Calculated properties

formula, space group, system, functional, result
FeAuZn, "P4/nmm, #129", -, r²SCAN+rVV10, density of states within about 0.2 eV of the Fermi energy 0.451 states/eV per atom; spin polarization around the Fermi energy -37.65 %; largest local spin magnetic moment μ_spin 2.834 μB
Sr2MnGaO5, Ima2, "neutral Mn vacancy, 36-atom cell", r²SCAN, mean outward relaxation of the nearest neighbours around the defect 0.169 Å; largest host-atom relaxation distance 0.454 Å